First-principles data

| Crystal | System | Method | Remark | Surface-normal component of the infrared intensity per cell [km/mol] |
|---|---|---|---|---|
| α-cristobalite SiO2(101) with 4.9 single silanols per nm² | band of the Si-O stretch of OH bonded to Si (mixed with the motion of the slab's own bonds; 3 modes per cell) at the reacting site after the step O-H* + HfBr4 → O-HfBr3* + HBr, 1.6 nm² cell | DFT-PBEsol | not checked against measurements; the product may have lower forms | 43 |
| hydroxylated α-Al2O3(0001), with 15.3 bridging OH per nm² | band of the bend of OH bonded to two Al (mixed with the symmetric Mo-O stretch of O bonded to two Al and Mo; the 3rd highest in wavenumber of 3 such; 2 modes per cell) at the reacting site after the step O-H* + (O)2MoF4* → (O)3MoF3* + HF (earlier: MoF6 binds at O-H and loses F as HF, then the grafted group loses F as HF to another O-H), 1.4 nm² cell | rev-vdW-DF2 | not checked against measurements; the product may have lower forms | 66 |
| adsorbate-free Mo(110) | band of the C-H stretch of CH2 bonded to two Mo and O (the lower in wavenumber of 2 such; one mode per cell) at the reacting site after the step OMe* → H2C=O* + H* (earlier: OMe is adsorbed alone), 1.1 nm² per periodic cell | r2SCAN+rVV10 | not checked against measurements; the product may have lower forms | 0.1 |
| adsorbate-free Ru(0001) | band of the antisymmetric C-H stretch of CH2 bonded to N and Ru (one mode per cell) at the reacting site after the step NMe2* → MeN=CH2* + H* (earlier: NMe2 is adsorbed alone), 1.0 nm² per periodic cell | DFT-PBEsol | not checked against measurements; the product may have lower forms | 0.0 |
| Si(100)-(2×1)-H phase with all dimers doubly occupied as H–Si–Si–H | band of the skeletal bend at N bonded to two C and Hf (mixed with the symmetric N-C stretch of CH2 bonded to C and N; rock of CH3 bonded to C; the highest in wavenumber of 3 such; one mode per cell) at the reacting site after the step Si-H* + Hf(NEt2)4 → Si-Hf(NEt2)3* + HNEt2, 1.2 nm² per periodic cell | r2SCAN+rVV10 | not checked against measurements; the product may have lower forms | 0.0 |
| Ir(111), with a quarter layer of O in fcc hollows (2×2) | band of the Ru-C stretch of CH bonded to two C and Ru (one mode per cell) at the reacting site after the step RuCp2 → C10H9Ru* + H* (RuCp2 dissociates at a C-H bond of a ring), 1.0 nm² cell | DFT-PBEsol | not checked against measurements; the product may have lower forms | 14 |
| amorphous InGaZnO4 with 6.9 OH/nm² | band of the skeletal bend at C bonded to three C and N (mixed with the skeletal bend at SiH2 bonded to N and O; the 3rd highest in wavenumber of 3 such; one mode per cell) at the reacting site before the step O-H* + O-SiH2(NHtBu)* → (O)2SiH2* + tBuNH2 (earlier: SiH2(NHtBu)2 binds at O-H and loses NHtBu as tBuNH2), 1.2 nm² per periodic cell | DFT-PBEsol | not checked against measurements; one small patch, and a learned potential made the glass | 0.1 |
| β-Si3N4(0001) with 6.0 NH2/nm² and 6.0 NH/nm² | band of the rock of CH2 bonded to two C (mixed with the bend of CH bonded to two C and Ru; the lower in wavenumber of 2 such; one mode per cell) at the reacting site after the step Ru(chd)(CO)3 → Ru(chd)(CO)2* + CO (chd = 1,3-cyclohexadiene), 1.5 nm² per periodic cell | r2SCAN+rVV10 | not checked against measurements; the product may have lower forms | 14 |
| hydroxylated (001) surface of monoclinic HfO2 with 7.6 bridging OH groups per nm² | band of the antisymmetric Hf-O stretch of OH bonded to two Hf (3 modes per cell) at the reacting site after the step O-H* + HfCl4 → O-HfCl3* + HCl, 1.1 nm² per periodic cell | DFT-PBEsol | not checked against measurements; the product may have lower forms; less sure, as it couples to atoms that were held | 7.2 |